{"formula": "TiBe2C2", "sg": "P-3m1", "xc": "r2SCAN+rVV10", "modulus of elasticity in shear [GPa]": 233.6, "modulus of elasticity in tension [GPa]": 526}
{"formula": "cesium magnesium hexacyanoferrate(II)", "sg": "Fm-3m", "xc": "r2SCAN+rVV10", "modulus of elasticity in shear [GPa]": 18, "modulus of elasticity in tension [GPa]": 49}
{"formula": "Pt4Sn6Bi3Sb3", "sg": "R3", "xc": "r2SCAN meta-GGA", "modulus of elasticity in shear [GPa]": 34, "modulus of elasticity in tension [GPa]": 90}
{"formula": "Li2TiGeO5", "sg": "P-1", "xc": "r2SCAN meta-GGA", "modulus of elasticity in shear [GPa]": 71.6, "modulus of elasticity in tension [GPa]": 174}
{"formula": "ThPdSn", "sg": "Pnma", "xc": "r2SCAN meta-GGA", "modulus of elasticity in shear [GPa]": 42, "modulus of elasticity in tension [GPa]": 112}
{"formula": "Li2CaF4", "sg": "Cmcm", "xc": "r2SCAN meta-GGA", "modulus of elasticity in shear [GPa]": 32, "modulus of elasticity in tension [GPa]": 84}
{"formula": "YCd2", "sg": "I4/mmm", "xc": "r2SCAN meta-GGA", "modulus of elasticity in shear [GPa]": 25, "modulus of elasticity in tension [GPa]": 65}
{"formula": "MnAlSi", "sg": "P4/nmm", "xc": "r2SCAN meta-GGA", "modulus of elasticity in shear [GPa]": 158, "modulus of elasticity in tension [GPa]": 369}
{"formula": "LiNiN", "sg": "P-6m2", "xc": "r2SCAN meta-GGA", "modulus of elasticity in shear [GPa]": 32, "modulus of elasticity in tension [GPa]": 84}
{"formula": "La3Tl", "sg": "Pm-3m", "case": "spin-unpolarized", "xc": "r2SCAN meta-GGA", "modulus of elasticity in shear [GPa]": 15, "modulus of elasticity in tension [GPa]": 39}
{"formula": "InCrTeO6", "sg": "P4_2nm", "xc": "r2SCAN meta-GGA", "modulus of elasticity in shear [GPa]": 96, "modulus of elasticity in tension [GPa]": 249}
{"formula": "Hf3GeB4", "sg": "P-6m2", "xc": "DFT (PBE)", "modulus of elasticity in shear [GPa]": 150.6, "modulus of elasticity in tension [GPa]": 359}
{"formula": "Ti2CO", "sg": "C2/m", "xc": "r2SCAN meta-GGA", "modulus of elasticity in shear [GPa]": 161.1, "modulus of elasticity in tension [GPa]": 395}
{"formula": "Ba2TbO3I", "sg": "P4/nmm", "xc": "r2SCAN+rVV10", "modulus of elasticity in shear [GPa]": 30, "modulus of elasticity in tension [GPa]": 74}
{"formula": "BiCo2F9", "sg": "C2", "xc": "r2SCAN+U", "modulus of elasticity in shear [GPa]": 19.6, "modulus of elasticity in tension [GPa]": 46}
{"formula": "CsIr2Ge2", "sg": "I4/mmm", "xc": "r2SCAN meta-GGA", "modulus of elasticity in shear [GPa]": 27, "modulus of elasticity in tension [GPa]": 66}
{"formula": "NaSi2As2", "sg": "C2/m", "xc": "r2SCAN meta-GGA", "modulus of elasticity in shear [GPa]": 19, "modulus of elasticity in tension [GPa]": 50}
{"formula": "MoBeP", "sg": "Pnma", "xc": "r2SCAN meta-GGA", "modulus of elasticity in shear [GPa]": 88, "modulus of elasticity in tension [GPa]": 229}
{"formula": "Ti2Ga2Al3Ge", "sg": "P4mm", "xc": "r2SCAN meta-GGA", "modulus of elasticity in shear [GPa]": 88, "modulus of elasticity in tension [GPa]": 210}
{"formula": "Na2AuBi", "sg": "F-43m", "xc": "r2SCAN meta-GGA", "modulus of elasticity in shear [GPa]": 10, "modulus of elasticity in tension [GPa]": 26}
{"formula": "KNaPdC2", "sg": "P2_1/m", "xc": "r2SCAN meta-GGA", "modulus of elasticity in shear [GPa]": 18, "modulus of elasticity in tension [GPa]": 48}
{"formula": "cesium nitrite", "sg": "P3_121", "xc": "r2SCAN+rVV10", "modulus of elasticity in shear [GPa]": 3, "modulus of elasticity in tension [GPa]": 9}
{"formula": "K2HgSe2", "sg": "Ibam", "case": "no spin", "xc": "r2SCAN+rVV10", "modulus of elasticity in shear [GPa]": 8, "modulus of elasticity in tension [GPa]": 20}
{"formula": "Al3Cr2V3O12", "sg": "R3", "xc": "r2SCAN+U", "modulus of elasticity in shear [GPa]": 106.2, "modulus of elasticity in tension [GPa]": 277}
{"formula": "Cs2MgRu(CN)6", "sg": "Fm-3m", "xc": "r2SCAN+rVV10", "modulus of elasticity in shear [GPa]": 15, "modulus of elasticity in tension [GPa]": 41}
{"formula": "Mo2CrSi6", "sg": "Fmmm", "xc": "r2SCAN meta-GGA", "modulus of elasticity in shear [GPa]": 189.7, "modulus of elasticity in tension [GPa]": 440}
{"formula": "SmNi3Ge2", "sg": "P6/mmm", "xc": "DFT (PBE)", "modulus of elasticity in shear [GPa]": 55.2, "modulus of elasticity in tension [GPa]": 145}
{"formula": "Ni3CuAs2Se2", "sg": "P-3m1", "xc": "r2SCAN meta-GGA", "modulus of elasticity in shear [GPa]": 31, "modulus of elasticity in tension [GPa]": 85}
{"formula": "lithium fluoroborate", "sg": "Cmcm", "xc": "r2SCAN+rVV10", "modulus of elasticity in shear [GPa]": 28, "modulus of elasticity in tension [GPa]": 67}
{"formula": "CoO(OH)", "sg": "Pmn21", "xc": "r2SCAN meta-GGA", "modulus of elasticity in shear [GPa]": 152, "modulus of elasticity in tension [GPa]": 372}
{"formula": "RbBiO2", "sg": "C2/c", "xc": "r2SCAN+rVV10", "modulus of elasticity in shear [GPa]": 17, "modulus of elasticity in tension [GPa]": 44}
{"formula": "Pd4Ga", "sg": "I4/m", "xc": "DFT (PBE)", "modulus of elasticity in shear [GPa]": 27, "modulus of elasticity in tension [GPa]": 77}